DFT results

With MGGAC, we obtain for NiCoCaGe2 (#119) a DOS near EF (about ±0.2 eV) of 0.458 states/eV per atom, a degree of spin polarisation around EF of 11.37 % and a max. atomic spin moment ms of 1.201 Bohr magnetons. With r2SCAN, we obtain for Al2CuPSe2 (#119) (remark: doubtful) an effective mass of electrons of 0.51 mₑ. Calculations on Zn3SnSe3Te (#160) with PBEsol yield a volume per atom of 26.8 Å3/atom. Calculations on CrGaB2O6 (R-3) (spins parallel) with AM05 yield a theoretical E_gap of 1.94 eV. Calculations on Mn4WTi (#216) with r2SCAN+rVV10 (remark: doubtful: it includes the strain energy of another functional's geometry) yield an enthalpy of formation of 0.12 eV/atom. With PBEsol, we obtain for Fe2TeSeS2 (#6) (+1% isotropic strain within the (100) plane) a DOS near EF (about ±0.2 eV) of 0.198 states/eV per atom, an E(ε) − E(0) of 2.381 meV per atom and a mean biaxial stress (tension positive) of 2.642 GPa. Calculations on PtAg2F6 (#164) with rev-vdW-DF2 yield a volume per atom of 13.3 Å3/atom. With CHGNet 0.3.0 (machine-learned potential), we obtain for Pt2CoSc3 (#123) (external pressure of 12 GPa) (remark: doubtful: it relaxed to a cell whose proportions differ from the given one's by over 8%) a volume per atom of 15.9 Å3/atom.